{"formula": "In2O3 in the amorphous state", "case": "O atom (bonded to 4 In at 2.14 to 2.20 Å), pristine structure from quench run 6", "xc": "LAK on r²SCAN geometries", "remark": "such values missed their lab check; a learned potential made the glass", "C_Q (e²qQ/h) of ¹⁷O [MHz]": 1.27}
{"formula": "amorphous In-Ga-Zn oxide (In:Ga:Zn = 2:3:1)", "case": "O atom (bonded to 4 In; to 3 In without the defect; 3.58 Å from the defect) at interstitial H (charge +1; as a hydroxyl; nearest metals Zn at 2.5 Å, In at 2.7 Å, Zn at 2.7 Å, In at 2.8 Å and Ga at 3.1 Å)", "xc": "r²SCAN", "remark": "such values missed their lab check; a learned potential made the glass; includes a lasting rearrangement of the glass", "C_Q (e²qQ/h) of ¹⁷O [MHz]": 3.42, "electric field gradient asymmetry parameter": 0.61}
{"formula": "non-crystalline In–Ga–Zn oxide with [In]:[Ga]:[Zn] = 10:1:1", "case": "O atom (bonded to 4 In at 2.03 to 2.50 Å), pristine structure from quench run 6", "xc": "LAK on r²SCAN geometries", "remark": "such values missed their lab check; a learned potential made the glass", "C_Q (e²qQ/h) of ¹⁷O [MHz]": -2.65}
{"formula": "amorphous Ga-Zn oxide (Ga:Zn = 1:1)", "case": "O atom (of a hydroxyl; neighbours Zn at 1.89 Å (which has 4 O), Zn at 1.98 Å (4 O); H at 0.970 Å; 0.97 Å from the defect) at interstitial H (charge -1; as a hydroxyl; nearest metals Zn at 2.4 Å, Zn at 2.4 Å, Zn at 2.6 Å, Zn at 2.7 Å and Zn at 3.2 Å)", "xc": "r²SCAN", "remark": "such values missed their lab check; a learned potential made the glass; metals trap two of the electrons; includes a lasting rearrangement of the glass; the sign means little, as η is near 1", "C_Q (e²qQ/h) of ¹⁷O [MHz]": -6.24, "electric field gradient asymmetry parameter": 0.97}
{"formula": "non-crystalline In–Ga–Zn oxide with [In]:[Ga]:[Zn] = 2:1:3", "case": "O atom (bonded to 4 Zn at 1.95 to 2.05 Å), pristine structure from quench run 7", "xc": "LAK on r²SCAN geometries", "remark": "such values missed their lab check; a learned potential made the glass", "C_Q (e²qQ/h) of ¹⁷O [MHz]": 2.06}
{"formula": "Ga2O3 in the amorphous state", "case": "O atom (bonded to 3 Ga at 1.81 to 1.95 Å), pristine structure from quench run 7", "xc": "r²SCAN with semicore states", "remark": "such values missed their lab check; a learned potential made the glass", "C_Q (e²qQ/h) of ¹⁷O [MHz]": 5.90}
{"formula": "amorphous oxide of Ga and Zn in the atomic ratio 5:1", "case": "O atom (bonded to 2 Ga and 1 Zn at 1.84 to 1.97 Å), pristine structure from quench run 4", "xc": "LAK on r²SCAN geometries", "remark": "such values missed their lab check; a learned potential made the glass", "C_Q (e²qQ/h) of ¹⁷O [MHz]": 5.24}
{"formula": "amorphous In-Ga-Zn oxide (In:Ga:Zn = 5:1:3)", "case": "O atom (bonded to 3 In at 2.14 to 2.18 Å), defect-free, quenched sample 6", "xc": "r²SCAN with semicore states", "remark": "such values missed their lab check; a learned potential made the glass", "C_Q (e²qQ/h) of ¹⁷O [MHz]": 4.23}
{"formula": "amorphous oxide of In and Zn in the atomic ratio 2:1", "case": "O atom (bonded to 2 In and 1 Zn; 3.48 Å from the defect) at an O vacancy (charge 0; the missing O was bonded to 3 In and 1 Zn; nearest metals In at 1.6 Å, In at 2.1 Å, In at 2.4 Å, Zn at 2.7 Å and In at 3.7 Å)", "xc": "r²SCAN", "remark": "such values missed their lab check; a learned potential made the glass; it may ionize in a larger cell", "C_Q (e²qQ/h) of ¹⁷O [MHz]": 4.49, "electric field gradient asymmetry parameter": 0.19}
{"formula": "amorphous oxide of In and Zn in the atomic ratio 5:1", "case": "O atom (bonded to 3 In; to 4 In without the defect; 3.20 Å from the defect) at an O vacancy with one H 2.3 Å away (charge -1; as H on metal; the missing O was bonded to 1 In and 2 Zn; the metals nearest to the vacant site are Zn at 1.5 Å, Zn at 1.6 Å, In at 1.8 Å, In at 3.0 Å and In at 3.7 Å)", "xc": "LAK on r²SCAN geometries", "remark": "such values missed their lab check; a learned potential made the glass; it may ionize in a larger cell; metals trap two of the electrons, and in HSE06 such forms are almost never as stable as charge +1", "C_Q (e²qQ/h) of ¹⁷O [MHz]": 4.15}
{"formula": "amorphous In-Ga-Zn oxide (In:Ga:Zn = 5:1:6)", "case": "O atom (bonded to 2 In and 2 Zn; 3.92 Å from the defect) at interstitial H (charge -1; as H on metal; nearest metals Zn at 1.7 Å, In at 1.9 Å, Zn at 2.2 Å, Zn at 3.3 Å and In at 3.5 Å)", "xc": "LAK on r²SCAN geometries", "remark": "such values missed their lab check; a learned potential made the glass; usually not the lowest form at this charge", "C_Q (e²qQ/h) of ¹⁷O [MHz]": -2.97}
{"formula": "amorphous oxide of In and Ga in the atomic ratio 3:1", "case": "O atom (bonded to 4 In; 2.66 Å from the defect) at an O vacancy holding one H (charge +1; as H on metal; the missing O was bonded to 4 In; nearest metals In at 1.9 Å, In at 2.3 Å, In at 2.6 Å, In at 2.8 Å and In at 3.3 Å)", "xc": "LAK on r²SCAN geometries", "remark": "such values missed their lab check; a learned potential made the glass; the sign means little, as η is near 1", "C_Q (e²qQ/h) of ¹⁷O [MHz]": 0.87}
{"formula": "non-crystalline In–Ga–Zn oxide with [In]:[Ga]:[Zn] = 2:1:1", "case": "O atom (bonded to 1 In and 2 Ga; 3.51 Å from the defect) at an O vacancy with one H 2.6 Å away (charge -1; as H on metal; the missing O was bonded to 1 In, 1 Ga and 2 Zn; the metals nearest to the vacant site are Ga at 1.6 Å, In at 1.7 Å, Zn at 2.2 Å, Zn at 2.3 Å and Zn at 3.6 Å)", "xc": "r²SCAN", "remark": "such values missed their lab check; a learned potential made the glass; metals trap two of the electrons, and in HSE06 such forms are almost never as stable as charge +1", "C_Q (e²qQ/h) of ¹⁷O [MHz]": 4.30, "electric field gradient asymmetry parameter": 0.76}
{"formula": "amorphous oxide of Ga and Zn in the atomic ratio 2:1", "case": "O atom (bonded to 3 Ga and 1 Zn at 1.84 to 2.37 Å), pristine structure from quench run 3", "xc": "LAK on r²SCAN geometries", "remark": "such values missed their lab check; a learned potential made the glass", "C_Q (e²qQ/h) of ¹⁷O [MHz]": 4.75}
{"formula": "amorphous In-Ga oxide (In:Ga = 2:1)", "case": "O atom (bonded to 3 In; 3.31 Å from the defect) at an O vacancy holding one H (charge +1; as H on metal; the missing O was bonded to 1 In and 2 Ga; nearest metals In at 1.6 Å, Ga at 1.9 Å, Ga at 3.2 Å, In at 3.2 Å and Ga at 3.3 Å)", "xc": "r²SCAN", "remark": "such values missed their lab check; a learned potential made the glass; includes a lasting rearrangement of the glass", "C_Q (e²qQ/h) of ¹⁷O [MHz]": 5.22, "electric field gradient asymmetry parameter": 0.36}
{"formula": "non-crystalline In–Ga–Zn oxide with [In]:[Ga]:[Zn] = 1:4:1", "case": "O atom (bonded to 1 In and 2 Ga; 3.23 Å from the defect) at interstitial H (charge -1; as a hydroxyl; nearest metals In at 2.4 Å, Ga at 2.5 Å, Ga at 2.7 Å, In at 2.8 Å and In at 2.8 Å)", "xc": "r²SCAN", "remark": "such values missed their lab check; a learned potential made the glass; metals trap two of the electrons, and in HSE06 such forms are almost never as stable as charge +1; includes a lasting rearrangement of the glass", "C_Q (e²qQ/h) of ¹⁷O [MHz]": 6.71, "electric field gradient asymmetry parameter": 0.39}
{"formula": "amorphous oxide of In and Zn in the atomic ratio 1:2", "case": "O atom (bonded to 2 In and 2 Zn; 3.48 Å from the defect) at interstitial H (charge -1; as H on metal; nearest metals Zn at 1.7 Å, Zn at 2.0 Å, In at 2.0 Å, In at 2.8 Å and Zn at 3.3 Å)", "xc": "HSE06 on r²SCAN geometries", "remark": "such values missed their lab check; a learned potential made the glass; it may ionize in a larger cell; usually not the lowest form at this charge", "C_Q (e²qQ/h) of ¹⁷O [MHz]": 2.38}
{"formula": "amorphous In-Ga oxide (In:Ga = 1:5)", "case": "O atom (bonded to 3 Ga; 3.31 Å from the defect) at an O vacancy with one H 4.1 Å away (charge +1; as H on metal; the missing O was bonded to 3 Ga; the metals nearest to the vacant site are Ga at 2.2 Å, Ga at 2.6 Å, Ga at 2.9 Å, Ga at 3.1 Å and Ga at 3.1 Å)", "xc": "HSE06 on r²SCAN geometries", "remark": "such values missed their lab check; a learned potential made the glass", "C_Q (e²qQ/h) of ¹⁷O [MHz]": 5.38}
{"formula": "amorphous oxide of In and Zn in the atomic ratio 1:1", "case": "O atom (neighbours Zn at 2.10 Å (which has 4 O), In at 2.19 Å (5 O), Zn at 2.21 Å (5 O), In at 2.30 Å (6 O); 2.35 Å from the defect) at an O vacancy (charge +2; the missing O was bonded to 2 In and 2 Zn; nearest metals Zn at 2.1 Å, In at 2.3 Å, Zn at 2.5 Å, In at 3.0 Å and In at 3.6 Å)", "xc": "r²SCAN", "remark": "such values missed their lab check; a learned potential made the glass; includes a lasting rearrangement of the glass", "C_Q (e²qQ/h) of ¹⁷O [MHz]": 2.46, "electric field gradient asymmetry parameter": 0.64}
{"formula": "amorphous oxide of In and Ga in the atomic ratio 1:1", "case": "O atom (bonded to 3 In; 2.38 Å from the defect) at interstitial H (charge +1; as a hydroxyl; nearest metals In at 2.5 Å, Ga at 2.7 Å, In at 2.7 Å, In at 2.8 Å and Ga at 2.9 Å)", "xc": "HSE06 on r²SCAN geometries", "remark": "such values missed their lab check; a learned potential made the glass", "C_Q (e²qQ/h) of ¹⁷O [MHz]": 4.49}
{"formula": "amorphous oxide of Ga and Zn in the atomic ratio 1:5", "case": "O atom (bonded to 4 Zn; 3.32 Å from the defect) at interstitial H (charge +1; as a hydroxyl; nearest metals Zn at 2.4 Å, Zn at 2.6 Å, Zn at 3.1 Å, Ga at 3.1 Å and Zn at 3.1 Å)", "xc": "HSE06 on r²SCAN geometries", "remark": "such values missed their lab check; a learned potential made the glass", "C_Q (e²qQ/h) of ¹⁷O [MHz]": 3.30}
{"formula": "amorphous oxide of In and Ga in the atomic ratio 1:2", "case": "O atom (bonded to 1 In and 2 Ga at 1.81 to 2.20 Å) (the higher in coupling of 2 such), pristine structure from quench run 6", "xc": "r²SCAN with semicore states", "remark": "such values missed their lab check; a learned potential made the glass", "C_Q (e²qQ/h) of ¹⁷O [MHz]": 6.53}
{"formula": "non-crystalline In–Ga–Zn oxide with [In]:[Ga]:[Zn] = 3:1:1", "case": "O atom (bonded to 3 In and 1 Zn; 3.88 Å from the defect) at an O vacancy with one H 3.6 Å away (charge -1; as H on metal; the missing O was bonded to 3 In; the metals nearest to the vacant site are Ga at 1.7 Å, In at 1.7 Å, In at 2.3 Å, In at 3.1 Å and In at 3.1 Å)", "xc": "LAK on r²SCAN geometries", "remark": "such values missed their lab check; a learned potential made the glass; it may ionize in a larger cell; metals trap two of the electrons, and in HSE06 such forms are almost never as stable as charge +1", "C_Q (e²qQ/h) of ¹⁷O [MHz]": -1.96}
{"formula": "non-crystalline In–Ga–Zn oxide with [In]:[Ga]:[Zn] = 3:2:1", "case": "O atom (bonded to 2 In, 1 Ga and 1 Zn at 1.95 to 2.28 Å), pristine structure from quench run 3", "xc": "LAK on r²SCAN geometries", "remark": "such values missed their lab check; a learned potential made the glass", "C_Q (e²qQ/h) of ¹⁷O [MHz]": 1.31}